Simulation summary

When CH4 adsorbed on dried amorphous SiO2, with strained, exposed Si and 1.4 free OH per nm² (coverage 0.69 per nm², intact) is calculated with r2SCAN+rVV10 (remark: one small patch, and a learned potential made the glass; the surface is metastable, as it has a lower form), the smallest interatomic distance between non-bonded adsorbate C and surface H atoms is 2.50 angstrom and the maximum adsorption-induced C–H bond length change is 0.003 angstrom.